* trigonal Sc2Pt5In4 (space group P3m1): PBEsol, at 300 K with vibrations finite-temperature volume V at 300 K (DFT-PBEsol, vibrations included) 18.66 Å3/atom
* orthorhombic RbKS (space group Pnma): r2SCAN+rVV10 density ρ 2.74 g/cm³, energy relative to competing phases -22 meV atom⁻¹, cohesive energy (E_coh) 2.88 eV per atom
* tetragonal CsFeF4 (space group P4/nmm): r2SCAN+U volume per atom 16.7 Å3/atom
* Fe5Rh3 (space group Im-3m): r²SCAN maximum atomic magnetic moment μ_max 3.30 μ_B, μ_0M_s 2.06 T, abs((N_↑ − N_↓)/(N_↑ + N_↓)) at E_F 43 %, energy advantage of parallel spin alignment over the best alternative arrangement 124 meV per magnetic atom